Calculated properties

At the HSE06 on r2SCAN geometries level, an H on metal at an O vacancy holding one H (charge -1; with two electrons trapped on metals) in amorphous Ga-Zn-O with Ga:Zn = 1:5 (remark: such values missed their lab check, which had only other elements; a learned potential made the glass; some sites may ionize in a larger cell; some sites aren't minima in HSE06; most sites are probably less stable than at charge +1) shows a mean abs(C_Q) for ²H over 25 sites of 0.056 MHz, a ²H quadrupole coupling e²qQ/h (C_Q), smallest magnitude among 25 sites of 0.031 MHz, a max. absolute ²H QCC (C_Q, 25 sites) of 0.098 MHz, a 1σ width of the distribution of ²H quadrupolar coupling (C_Q) magnitudes over 25 sites of 0.017 MHz, a mean magnitude of the nuclear quadrupole coupling constant C_Q of ²H over the 5 sites bonded to 1 Ga and 1 Zn of 0.072 MHz and a size of the quadrupole coupling C_Q of ²H, mean over the 12 sites where it's bonded to 2 Zn of 0.057 MHz. According to HSE06 on r2SCAN geometries, an H on metal at interstitial H (charge -1) in amorphous In-Ga-Zn oxide (In:Ga:Zn = 3:2:1) (remark: such values missed their lab check, which had only other elements; a learned potential made the glass; some sites aren't minima in HSE06; some sites include a lasting rearrangement of the glass; most sites probably have a lower form) has a mean magnitude of the nuclear quadrupole coupling constant C_Q of ²H over the 4 sites bonded to 1 In and 1 Ga of 0.065 MHz and a mean magnitude of the nuclear quadrupole coupling constant C_Q of ²H over the 7 sites bonded to 1 In and 1 Zn of 0.064 MHz. At the r2SCAN level, a hydroxyl's H at interstitial H (charge -1; with two electrons trapped on metals) in amorphous In-Zn-O with In:Zn = 2:1 (remark: such values missed their lab check, which had only other elements; a learned potential made the glass; most sites may ionize in a larger cell; some sites aren't minima in HSE06; most sites include a lasting rearrangement of the glass; most sites are probably less stable than at charge +1) shows an average absolute quadrupolar coupling constant C_Q of H-2, 6 sites with its O bonded to 3 In of 0.232 MHz, an average absolute value of C_Q(²H) across the 3 O–H sites whose O has 1 In and 1 Zn bonded neighbors of 0.222 MHz and an average absolute value of C_Q(²H) across the 9 O–H sites whose O has 1 In and 2 Zn bonded neighbors of 0.260 MHz. At the r2SCAN level, an H on metal at an O vacancy holding two H (charge +2) in amorphous-phase Ga2O3 (remark: such values missed their lab check, which had only other elements; a learned potential made the glass) shows a mean abs(C_Q) for ²H over 8 sites of 0.073 MHz, a ²H quadrupole coupling e²qQ/h (C_Q), smallest magnitude among 8 sites of 0.058 MHz, a max. absolute ²H QCC (C_Q, 8 sites) of 0.098 MHz and a 1σ width of the distribution of ²H quadrupolar coupling (C_Q) magnitudes over 8 sites of 0.015 MHz. According to LAK on r2SCAN geometries, an H on metal at an O vacancy holding two H (charge +2) in amorphous phase of In-Ga-Zn-O with 3:1:1 cation stoichiometry (remark: such values missed their lab check, which had only other elements; a learned potential made the glass; some sites include a lasting rearrangement of the glass) has a mean abs(C_Q) for ²H over 8 sites of 0.055 MHz, a ²H quadrupole coupling e²qQ/h (C_Q), smallest magnitude among 8 sites of 0.031 MHz, a max. absolute ²H QCC (C_Q, 8 sites) of 0.075 MHz and a 1σ width of the distribution of ²H quadrupolar coupling (C_Q) magnitudes over 8 sites of 0.016 MHz. According to r2SCAN, an H on metal at interstitial H (charge -1) in amorphous In-Ga-Zn oxide (In:Ga:Zn = 1:3:2) (remark: such values missed their lab check, which had only other elements; a learned potential made the glass; some sites aren't minima in HSE06; some sites include a lasting rearrangement of the glass; most sites probably have a lower form) has a mean magnitude of the nuclear quadrupole coupling constant C_Q of ²H over the 9 sites bonded to 1 In and 1 Zn of 0.050 MHz and a size of the quadrupole coupling C_Q of ²H, mean over the 4 sites where it's bonded to 2 Zn of 0.067 MHz. At the LAK on r2SCAN geometries level, an H on metal at interstitial H (charge -1) in amorphous In-Ga-O with In:Ga = 1:2 (remark: such values missed their lab check, which had only other elements; a learned potential made the glass; some sites include a lasting rearrangement of the glass; most sites probably have a lower form) shows a mean abs(C_Q) for ²H over 32 sites of 0.069 MHz, a ²H quadrupole coupling e²qQ/h (C_Q), smallest magnitude among 32 sites of 0.036 MHz, a max. absolute ²H QCC (C_Q, 32 sites) of 0.099 MHz, a 1σ width of the distribution of ²H quadrupolar coupling (C_Q) magnitudes over 32 sites of 0.019 MHz, a size of the quadrupole coupling C_Q of ²H, mean over the 7 sites where it's bonded to 1 Ga of 0.086 MHz and a size of the quadrupole coupling C_Q of ²H, mean over the 5 sites where it's bonded to 2 Ga of 0.084 MHz. At the LAK on r2SCAN geometries level, a hydroxyl's H at interstitial H (charge +1) in amorphous phase of In-Ga-Zn-O with 2:2:1 cation stoichiometry (remark: such values missed their lab check, which had only other elements; a learned potential made the glass; some sites include a lasting rearrangement of the glass) shows a mean abs(C_Q) for ²H over 33 sites of 0.231 MHz, a ²H quadrupole coupling e²qQ/h (C_Q), smallest magnitude among 33 sites of 0.120 MHz, a max. absolute ²H QCC (C_Q, 33 sites) of 0.299 MHz and a 1σ width of the distribution of ²H quadrupolar coupling (C_Q) magnitudes over 33 sites of 0.043 MHz. At the r2SCAN level, a hydroxyl's H at interstitial H (charge +1) in amorphous Ga-Zn-O with Ga:Zn = 2:1 (remark: such values missed their lab check, which had only other elements; a learned potential made the glass; some sites include a lasting rearrangement of the glass) shows an average absolute value of C_Q(²H) across the 8 O–H sites whose O has 1 Ga and 2 Zn bonded neighbors of 0.248 MHz. According to HSE06 on r2SCAN geometries, an H on metal at interstitial H (charge -1) in amorphous phase of In-Ga-Zn-O with 2:1:2 cation stoichiometry (remark: such values missed their lab check, which had only other elements; a learned potential made the glass; some sites aren't minima in HSE06; some sites include a lasting rearrangement of the glass; most sites probably have a lower form) has a mean magnitude of the nuclear quadrupole coupling constant C_Q of ²H over the 8 sites bonded to 1 In and 1 Zn of 0.055 MHz and a size of the quadrupole coupling C_Q of ²H, mean over the 5 sites where it's bonded to 2 Zn of 0.059 MHz. At the r2SCAN level, an H on metal at an O vacancy holding two H (charge 0) in amorphous In-Ga oxide (In:Ga = 1:5) (remark: such values missed their lab check, which had only other elements; a learned potential made the glass; some sites include a lasting rearrangement of the glass) shows a mean abs(C_Q) for ²H over 16 sites of 0.070 MHz, a ²H quadrupole coupling e²qQ/h (C_Q), smallest magnitude among 16 sites of 0.039 MHz, a max. absolute ²H QCC (C_Q, 16 sites) of 0.101 MHz, a 1σ width of the distribution of ²H quadrupolar coupling (C_Q) magnitudes over 16 sites of 0.020 MHz, a size of the quadrupole coupling C_Q of ²H, mean over the 5 sites where it's bonded to 1 Ga of 0.074 MHz and a size of the quadrupole coupling C_Q of ²H, mean over the 7 sites where it's bonded to 2 Ga of 0.070 MHz. According to LAK on r2SCAN geometries, an H on metal at interstitial H (charge -1) in amorphous In-Zn-O with In:Zn = 1:3 (remark: such values missed their lab check, which had only other elements; a learned potential made the glass; some sites may ionize in a larger cell; some sites aren't minima in HSE06; some sites include a lasting rearrangement of the glass; most sites probably have a lower form) has a size of the quadrupole coupling C_Q of ²H, mean over the 15 sites where it's bonded to 2 Zn of 0.056 MHz and a size of the quadrupole coupling C_Q of ²H, mean over the 3 sites where it's bonded to 3 Zn of 0.061 MHz. At the HSE06 on r2SCAN geometries level, an H on metal at an O vacancy holding one H (charge +1) in amorphous phase of In-Ga-Zn-O with 1:1:4 cation stoichiometry (remark: such values missed their lab check, which had only other elements; a learned potential made the glass; some sites include a lasting rearrangement of the glass) shows a size of the quadrupole coupling C_Q of ²H, mean over the 3 sites where it's bonded to 3 Zn of 0.041 MHz. At the r2SCAN level, a hydroxyl's H at an O vacancy holding two H (charge +2) in amorphous Ga-Zn-O with Ga:Zn = 1:2 (remark: such values missed their lab check, which had only other elements; a learned potential made the glass; some sites include a lasting rearrangement of the glass) shows a mean abs(C_Q) for ²H over 7 sites of 0.229 MHz, a ²H quadrupole coupling e²qQ/h (C_Q), smallest magnitude among 7 sites of 0.152 MHz, a max. absolute ²H QCC (C_Q, 7 sites) of 0.288 MHz and a 1σ width of the distribution of ²H quadrupolar coupling (C_Q) magnitudes over 7 sites of 0.058 MHz. According to r2SCAN, a hydroxyl's H at interstitial H (charge +1) in InGaZnO4 (amorphous, low density, 4.75 g/cm³) (remark: such values missed their lab check, which had only other elements; a learned potential made the glass; some sites aren't minima in HSE06; some sites include a lasting rearrangement of the glass) has a size of the quadrupole coupling C_Q of ²H (mean over the 4 sites where its O is bonded to 1 In, 1 Ga and 1 Zn) of 0.263 MHz.